crystal & symmetry & case & functional & remark & result \\
\hline
Sc3Rh7P4 & C2/m & - & PBEsol & - & density of states within about 0.4 eV of the Fermi level 0.533 states/eV per atom \\
In7P5Sb2 & P1 & neutral P antisite on the Sb site (P_{Sb}) (site 1 of 2), relative to the pure elements, supercell of 28 atoms & r2SCAN & - & formation energy -0.3 eV \\
Fr2HgF2Cl2 & I4/mmm & (100) surface, 9.9 Å film & r2SCAN & - & surface energy 0.2 J/m2 \\
Li2CoGeS4 & Pc & Te substituting for S (site 1 of 4), 1 in 16 & HSE06 & - & lattice constant a 6.321 Å; lattice constant b 6.567 Å; lattice constant c 10.11 Å; mean distance from the doped site to its 4 nearest neighbours 2.608 Å; change in volume per atom 2.528 % \\
Pd4AuIn & C2/m & (100) surface plane, film thickness 4.2 Å & MGGAC & - & density of states within about 0.2 eV of the Fermi level 0.700 states/eV per atom \\
Ca2Mn2P2N & C2/m & (010) surface, 3.7 Å film & MACE-MPA-0 (machine-learned potential) & - & surface energy 1.3 J/m2 \\
SrSbS2I & P2_1/m & (110) surface plane, film thickness 16.8 Å & r2SCAN & doubtful: the cells may differ in a second way, such as a distortion that only some of them made, so their differences needn't come from the stated change & surface energy 0.1 J/m2 \\
Ge2Si & P2_1 & neutral Li interstitial defect (Li_{i}), supercell of 24 atoms, under silicon-rich conditions & HSE06 & doubtful: it includes the strain energy of another functional's geometry & formation energy 0.6 eV \\
CdGeAs2 (cadmium germanium arsenide) & Fdd2 & - & PBEsol & - & volume 25 Å³/atom \\
Zr8N3O2 & C2/m & Hf-on-Zr substitution (Hf_{Zr}) (next to 2 N and 2 O), 1 of 16 replaced & r2SCAN & - & lattice constant a 10.47 Å; lattice constant b 6.526 Å; lattice constant c 5.626 Å; mean distance from the doped site to its 4 nearest neighbours 2.265 Å; change in volume per atom -0.286 % \\
Hf2Nb3TiC6 & C2/m & - & PBEsol & - & volume 11 Å³/atom \\
Mg3Y2 & P4/mmm & - & HISS & - & density of states within about 0.4 eV of the Fermi level 0.618 states/eV per atom \\
Ir3CuAl4 & P4/mmm & neutral vacancy on the Ir sublattice (V_{Ir}) (site 2 of 2), relative to the pure elements, supercell of 32 atoms & HSE06 & doubtful: it includes the strain energy of another functional's geometry & formation energy 2.1 eV \\
Pb4MgTe3Se2 & I4mm & - & PET-OMat-S (machine-learned potential) & - & volume 32 Å³/atom \\
ScNi4As2 & P4_2/mnm & Y-on-Sc substitution (Y_{Sc}), 1 of 4 replaced & PET-MAD-S 1.6 (machine-learned potential) & - & substitution energy -0.3 eV \\
Y5Au2Sb & I4/mcm & neutral native Y interstitial (Y_{i}), relative to the pure elements, supercell of 32 atoms & r2SCAN+D3(BJ) & - & formation energy 3.3 eV \\
ordered MgZn1.5Cd0.5Hf & Fmmm & - & PET-OMat-S (machine-learned potential) & - & transverse speed of sound in a polycrystal 2.312 km/s; elastic Debye temperature 288.5 K \\
triclinic bismuth tantalate & - & Re-on-Ta substitution (Re_{Ta}) (site 1 of 2), 1 of 4 replaced & PBEsol & - & net spin moment of the cell 2 μB; largest spin moment on one atom 0.874 μB \\
InSb5Te9 & Cm & 2D form, number of layers: 2 & rVV10 & - & cleavage energy 0.5 J/m2 \\
CaAuGa & C2/m & (100) surface plane, film thickness 7.7 Å & SCAN+rVV10 & doubtful: it includes the strain energy of another functional's geometry & surface energy 1.2 J/m2 \\
PdAuIn4 & P4/mmm & (101) surface, 3.7 Å film & PBEsol & - & surface energy 0.7 J/m2 \\
ordered MoSSe0.5Te0.5 & - & I-on-S substitution (I_{S}) (site 1 of 2) in a sheet, 1 of 12 replaced & LDA & doubtful & work function 3.8 eV \\
MgB2GeO6 & R-3 & - & rSCAN & doubtful: it includes the strain energy of another functional's geometry & formation energy -2.5 eV/atom \\
Mg3Y3Ir2Al & P31m & Ag-on-Ir substitution (Ag_{Ir}), 1 of 6 replaced & PBEsol & - & density of states within about 0.4 eV of the Fermi level 0.660 states/eV per atom \\